DFT-r2SCAN gives TiWB₃ [No. 63] a bulk modulus B of 305 GPa.
DFT-r2SCAN predicts that NbMoC [No. 43] has a bulk modulus B of 273 GPa.
DFT-r2SCAN predicts that Gd₂ZnTiO₆ [No. 14] has a bulk modulus B of 183 GPa.
DFT-r2SCAN predicts that SmMg2H7 [P41212] has a bulk modulus B of 70 GPa.
DFT-r2SCAN predicts that hafnium [No. 194] has a bulk modulus B of 110 GPa. Experiment gives Hf (hcp, P63/mmc) a bulk modulus of 109 GPa (polycrystal, 298 K).
DFT-r2SCAN predicts that Ta₄FeRh [No. 124] has a bulk modulus B of 223 GPa.
DFT-r2SCAN gives ordered Hf₀.₅Zr₁.₅Pt [No. 99] a bulk modulus B of 149 GPa.
r2SCAN+rVV10 predicts that Sn₃SbTe₂ [No. 107] has a bulk modulus B of 42 GPa.